Computed values

formula & space group & functional & result \\
\hline
Mg$_3$Ni$_2$Pd & #123 & r2SCAN & Ni 3d electron count per atom (filled states) 9.1; centroid of the occupied Ni 3d PDOS (E$_F$ = 0) -1.73 eV; Pd 4d electron count per atom (filled states) 9.6; centroid of the occupied Pd 4d PDOS (E$_F$ = 0) -3.36 eV \\
AgGeNbO$_5$ & #15 & r2SCAN & electric field gradient (EFG) V$_{zz}$ at silver nuclei 8.38 ×10²¹ V/m²; EFG asymmetry parameter η at the Ag site 0.12; electric field gradient (EFG) V$_{zz}$ at germanium nuclei -1.70 ×10²¹ V/m²; EFG asymmetry parameter η at the Ge site 0.39; abs(C$_Q$) for Ge 8.07 MHz; position of the highest-frequency peak in the germanium NQR spectrum 1.33 MHz \\
Ca$_2$AgIn$_5$ & #139 & r2SCAN & computed E$_g$ 0.0 eV \\
YNi2Al2 & I4/mmm & r2SCAN & saturation magnetization 0.045 T; spin polarization at the Fermi level 0.0 % \\